Calculated properties

Within r²SCAN, the point defect Auᵢ in CuAu-I Ga₀.₅Al₀.₅As (atomically ordered alloy) is found to have a shortest Au–Ga separation, defect charge +1 of 2.53 angstrom and a shortest Au–As separation, defect charge -1 of 2.41 angstrom.